Simulation summary

D022 Al3Hf in I4/mmm / PBEsol + Boltzmann transport with electron-phonon scattering (remark: the same calculation in r2SCAN missed its lab check) / a-axis phonon-limited resistivity at 295 K 9.52 μΩ cm / electron-phonon resistivity at 295 K along [001] 10.2 μΩ cm / resistivity due to phonon scattering at T = 295 K (1/σ_avg, with σ averaged over directions) 9.73 μΩ cm / λ_mfp at 295 K, from ρλ/ρe-ph 15.6 nm
a free-standing (110) film of 8 cation layers cut from polar orthorhombic (Pca21) ZrO2, polar axis c, with 3 × (O replaced by NH) on each face per 37 Å² cell / r2SCAN+rVV10 (remark: not checked against measurements; sensitive to the arrangement of H) / cation sublattice layer spacing L7–L8 (L1 at the face with the higher vacuum level E_vac) 1.555 Å
F2 on clean C54-TiSi2(001), coverage 0.64 per nm², reacted: split into 2 × F (on Ti), 1 F-F bond opened / r2SCAN+rVV10 (remark: the thin slab distorts; the surface is metastable, as it has a lower form) / ΔEc,nl on adsorption (nonlocal dispersion term) -0.09 eV
gaseous TiI / ωB97M-V//PBE0-D3(BJ) / broken-symmetry doublet–quartet energy difference, E(BS doublet) − E(quartet) 33.7 kJ mol⁻¹
clean (110) surface of RuAl, Cl atom (bonded to W, and to Al and Ru of the surface) of intact adsorbed WOCl4, surface coverage 1.00 nm⁻² / r2SCAN+rVV10 (remark: at best metastable, as a reacted form is lower) / bond distance R(Cl–W) 2.68 Å / distance from adsorbate Cl to the bonded surface Al atom 2.50 Å / distance from adsorbate Cl to the bonded surface Ru atom 2.54 Å / vertical position with respect to the top non-H surface atom prior to adsorption 2.2 Å
the reaction AlH(acac)* → Al(acac)* + H* on Al/Ir-terminated IrAl(110), acac: acetylacetonate / r2SCAN+rVV10//rev-vdW-DF2 (remark: the same calculation in rev-vdW-DF2 missed its lab check; a bond is so stretched that an adsorbate may be little more than its pieces) / activation barrier relative to the adsorbed reactant 0.21 eV
amorphous indium gallium zinc oxide with an atomic ratio of In:Ga:Zn = 4:2:3, Ga atom (bonded to 4 O; 3.65 Å from the defect) at an O vacancy (charge 0; the missing O was bonded to 3 In; nearest metals In at 1.5 Å, In at 2.1 Å, In at 2.5 Å, Zn at 2.8 Å and Zn at 3.3 Å) / DFT-r2SCAN (remark: such values missed their lab check; a learned potential made the glass) / ⁷¹Ga quadrupolar coupling constant C_Q 16.4 MHz / asymmetry parameter η of the electric field gradient tensor 0.89
corundum-type Ga2O3, Sb_{Ga}, defects of charge +2, no scattering by free electrons or holes, mean over crystal directions / r2SCAN + T-matrix and Boltzmann transport (remark: this method missed its lab check on dopants that give free carriers; the defect's scattering is probably a little low) / 300 K lattice thermal conductivity at a defect density of 1E17 cm-3 16.3 W/mK / κ_lat(300 K) at a defect concentration of 1×10¹⁸ cm⁻³ 16.3 W/mK / κ_lat(300 K) at a defect concentration of 1×10¹⁹ cm⁻³ 16.2 W/mK / lattice contribution to the thermal conductivity at 300 K with 1 × 10²⁰ defects per cm³ 15.3 W/mK / κ_lat(300 K) at a defect concentration of 1×10²¹ cm⁻³ 11.0 W/mK
InP in F-43m, tensile axis ∥ [210], all other σij = 0 / RPBE (remark: not checked against measurements) / nominal tensile strain at the stress maximum 27.5 %
Ca+Mo co-substituted HfO2 with the tetragonal P42/nmc structure (cation-site fractions: 6.25% Ca, 6.25% Mo), zero external stress, random alloy modelled by one Hf28Ca2Mo2O64 SQS / r2SCAN+rVV10 (remark: the tetragonal cell is distorted, and is tetragonal only on average) / effective coordination number of oxygen 3.1 / average length of bonds to O 2.103 Å
a shorted capacitor of wurtzite Al0.67Sc0.33N (0001) on Ti-ended TiN(111) and under Al(111), 8 cation planes thick, ordered alloy with zigzag chains of the rarer cation, rock-salt TiN and fcc Al strained to fit the film, abrupt single-domain model, polarized toward the top interface / TASK on r2SCAN+rVV10 geometries (remark: the same calculation in HSE06 missed its lab check; the bottom electrode is strained by up to 5.6%) / electron SBH at the interface on the tail side of the polarization vector 0.86 eV / electron barrier height for polarization directed toward the interface 1.50 eV / Φp (P pointing away from the interface) 3.10 eV / Schottky barrier for holes ΦBp (P toward the contact) 2.46 eV
the reaction CH3C(CH)NC* → CH3CCH* + CN* on Co/Si-terminated CoSi(100) / rev-vdW-DF2 / length of the breaking N-C bond in the transition state 2.06 Å / magnitude of the TS imaginary frequency with the slab atoms held fixed 292 cm^-1 / net Bader charge of the adsorbate at the transition state -1.92 e / ΔE_ZPE‡ for the forward reaction -0.09 eV
Si(111) slab with a single H atom adsorbed on every top-layer atom, band of the scissor of CH2 bonded to C and N (mixed with the antisymmetric deformation of CH3 bonded to C; 2 modes per cell) at the reacting site after the step Si-H* + Hf(NEtMe)4 → Si-Hf(NEtMe)3* + HNEtMe, in-plane cell area of 1.2 nm² / rev-vdW-DF2 (remark: not checked against measurements; the product may have lower forms) / per-cell infrared absorption intensity for light polarized normal to the surface 0.8 km/mol
O3 adsorbate on NH2/NH-terminated β-Si3N4(0001) (6.0 NH2 nm⁻², 6.0 NH nm⁻²), associative (non-dissociative) adsorption at 0.67 nm⁻² / r2SCAN+rVV10 (remark: the gap nearly closes, so it's sensitive to the cell and method; at best metastable, as a reacted form is lower in r2SCAN+rVV10) / q_ads (Bader, net) -0.39 e / adsorption-induced vacuum level shift 0.95 eV / absolute value of the Hirshfeld magnetic moment on the adsorbate 0.37 μB
anatase TiO2 with 1 N for O and 1 F for O in 8 formula units, lowest arrangement found, stress-free, space group Cmm2 / HSE06 on r2SCAN+rVV10 geometries (remark: not checked against measurements) / calculated band gap Eg 2.81 eV
Al3Lu in Pm-3m, randomly distributed Lu vacancies, defect-to-lattice-site ratio 5.8:100, corresponding to 23% of the lutetium positions / DFT-PBEsol / smallest nearest-neighbour separation between lutetium atoms 4.00 Å / closest Lu···Al contact 2.84 Å / smallest nearest-neighbour separation between aluminum atoms 2.71 Å
Ca3Al2Ge2 in Immm, r²SCAN geometry, a < b < c setting / HSE06 + Boltzmann transport with a constant mean free path (remark: the same calculation in r2SCAN missed its lab check; so anisotropic that a polycrystal's value can lie far from the mean) / 1/(e·abs(mean RH)) at 295 K 2.79 ×10²² cm⁻³ / Hall mobility per nm of mean free path at 295 K 0.591 cm² V⁻¹ s⁻¹
gas-phase dissociative ionization e⁻ + Hf(MeCp)2Me(OMe) → Hf(MeCp)Me(OMe)⁺ + MeCp + 2 e⁻ / B2GP-PLYP-D3(BJ)//ωB97X-D3(BJ) (remark: not checked against measurements) / 0 K thermochemical limit for the reaction 9.95 eV
one Ca atom on free-standing monolayer 1H-MoS2 with two neighbouring S vacancies in the upper face / r2SCAN+rVV10 (remark: this method missed its lab check) / saddle-point energy for passing through, measured from the free-atom limit 1.80 eV / saddle-point energy for Ca permeation through the sheet, relative to bulk Ca 4.03 eV / transition-state energy of through-layer migration, adatom on the pristine layer as reference 3.56 eV
fcc Al(111) with 8.1 H atoms per nm², deposited at random and annealed, mean of 2 samples, 111 Å² surface cell / r2SCAN + Boltzmann transport (remark: this method missed its lab check) / diffuse scattering fraction 1 - p (0 for specular scattering) 0.786 / (ρ − ρ_bulk)·d per surface of a thick film 7.45 μΩ cm nm
amorphous-phase InGaZnO4, H atom (neighbours Zn at 1.70 Å (which has 3 O), Zn at 1.99 Å (3 O), In at 2.07 Å (5 O); nearest O at 2.62 and 2.73 Å) at an O vacancy holding one H (charge +1; as H on metal; the missing O was bonded to 1 In and 3 Zn; nearest metals Zn at 1.8 Å, Zn at 2.0 Å, In at 2.2 Å, Zn at 2.6 Å and Ga at 3.3 Å) / HSE06 on r2SCAN geometries (remark: such values missed their lab check, which had only other elements; a learned potential made the glass) / ²H quadrupole coupling constant C_Q -0.038 MHz / asymmetry parameter η of the electric field gradient tensor 0.64
a-SiO2 (normal density, bond-switching model), one CO molecule, closest guest–host pair C···O at 2.48 Å, in one cell's bottleneck, bounded by a ring of 8 Si plus 8 O and centred 2.01 Å from the nearest atom of the glass without the guest / r2SCAN on r2SCAN+rVV10 geometries (remark: not checked against measurements; the glass is a bond-switching model) / permeation barrier (highest point on the lowest-barrier path through the glass, relative to the free gas) 1.16 eV / diffusion barrier (highest point on the lowest-barrier path through the glass, relative to the lowest-energy site) 1.24 eV
polar orthorhombic (Pca21) Hf0.5Zr0.5O2 with Sc on 12.5% of the cation sites and compensating vacancies on 3.12% of the O sites, stress-free, one quasi-random Hf14Zr14Sc4O62 cell, lowest unconstrained path found for polarization reversal in 32 formula units / r2SCAN+rVV10 / volume per cation site (TS) 33.29 Å³ / calculated band gap Eg (at the transition state) 4.25 eV
O2 on am-Al2O3 with a surface OH concentration of 7.2×10¹⁴ cm⁻², associative (non-dissociative) adsorption at 0.90 nm⁻² / RPBE-D3//r2SCAN+rVV10 (remark: not checked against measurements; one small patch, and a learned potential made the glass; the surface is metastable, as it has a lower form) / adsorption energy (negative if bound) -0.10 eV
cleavage of the Si–O bond by aqueous F⁻ in the Si(OH)3-OSiH3 cluster model of SiO2, explicit solvation by 6 further H2O, 1 mol dm⁻³ etchant, by an associative mechanism / PBE0-D3(BJ)/SMD//B3LYP-D4 (remark: this method missed its lab check) / ΔG‡ at 25 °C (maximum rise in G from the reactants or any prior minimum) 61.8 kJ mol⁻¹ / log10 of the pseudo-first-order Eyring rate constant per bond in s⁻¹ at 25 °C and 1 mol/L etchant 2.0
aqueous cleavage of the Si-N bond of Si(NH2)2(OH)-NHSiH3 (a cluster model of silicon nitride) by H2O2 (keeping its O-O bond), explicit solvation by 3 further H2O, 1 mol dm⁻³ etchant, by an associative mechanism / ωB97M-V/C-PCM//B3LYP-D4 (remark: this method missed its lab check) / Gibbs free energy of the reactant complex relative to the separated reactants at 25 °C 16.4 kJ mol⁻¹ / ΔG‡(TS1) vs. separated reactants (Si–O formation, 25 °C) 62.9 kJ mol⁻¹ / Gibbs free energy of the first intermediate (adduct) relative to the separated reactants at 25 °C -0.4 kJ mol⁻¹ / ΔG of the second intermediate vs. separated reactants (adduct, 25 °C) 30.5 kJ mol⁻¹ / ΔG(separated reactants → H-transfer TS3) at 25 °C 43.2 kJ mol⁻¹ / relative free energy ΔG of the adduct INT3 at 25 °C with the separated reactants as reference 32.5 kJ mol⁻¹
TiN(111), with a full layer of F in the places of the next N, reaction F* + HfCl4 → Cl* + HfFCl3, 0.93 nm² cell / r2SCAN+rVV10 / Bader atomic charge of the F atom taking part in the reaction, at the transition state -0.77 e / Bader atomic charge of the Hf atom taking part in the reaction, at the transition state 2.49 e / Bader atomic charge of the Cl atom taking part in the reaction, at the transition state -0.65 e
amorphous indium gallium zinc oxide with an atomic ratio of In:Ga:Zn = 2:1:3, In atom (with a share of the trapped electrons; neighbours O at 2.20, 2.28 and 2.34 Å; nearest metal Ga at 3.21 Å; 1.92 Å from the defect) at an O vacancy (charge 0; the missing O was bonded to 2 In, 1 Ga and 1 Zn; nearest metals In at 1.9 Å, In at 2.2 Å, Ga at 2.4 Å, Zn at 3.0 Å and Zn at 3.4 Å) / HSE06 ΔSCF on r2SCAN geometries (remark: not checked against measurements; a learned potential made the glass; includes a lasting rearrangement of the glass) / ΔBE(In 3d) relative to the In mean in the defect-free film -0.49 eV
amorphous indium gallium zinc oxide with an atomic ratio of In:Ga:Zn = 1:3:6, In atom (with a share of the trapped electrons; neighbours O at 2.06, 2.11 and 2.41 Å; nearest metal Zn at 2.57 Å; 2.63 Å from the defect) at interstitial H (charge -1; as a hydroxyl; nearest metals Zn at 2.4 Å, Zn at 2.4 Å, In at 2.6 Å, Zn at 2.7 Å and Zn at 2.7 Å) / DFT-r2SCAN (remark: a learned potential made the glass; metals trap two of the electrons, and in HSE06 such forms are almost never as stable as charge +1) / Δns in the atomic sphere relative to the same atom without the defect 0.17
the reaction Mo((CH3)3CN)2(N(CH3)2)2* → Mo((CH3)3CN)(N(CH3)2)2* + (CH3)3CN* on Mo/N-terminated β-Mo2N(001) / RPBE//rev-vdW-DF2 (remark: the program warned about an electronic state) / activation barrier relative to the adsorbed reactant 1.10 eV / transition-state energy relative to the gas-phase reactant 0.24 eV
H-terminated GaP(001)-(2×2), reaction Zn(CH3)2(g) + H* → ZnCH3* + CH4(g) (exchange with a surface group; the molecule's C atom bonds to the surface group's H atom, and the rest of the molecule stays on the surface) at a surface P atom, 1 H atom per dimer, A_cell = 1.18 nm² / rev-vdW-DF2//r2SCAN+rVV10 (remark: not checked against measurements) / barrier height referenced to the adsorbed state 0.94 eV / ΔE‡ measured from the infinitely separated reactants 0.56 eV / reverse barrier height with respect to the products in their adsorbed state 1.78 eV / overall energy barrier including desorption (largest rise from any state to a later one) 0.94 eV
reaction Ir(Me-amd)(CO)2* + H* → Ir(CO)2* + HMe-amd* on Ir(111), HMe-amd: N,N'-dimethylacetamidine, Me-amd: N,N'-dimethylacetamidinate / RPBE//rev-vdW-DF2 (remark: DFT didn't follow the whole path) / activation energy Ea (reference: reactants adsorbed separately) 1.78 eV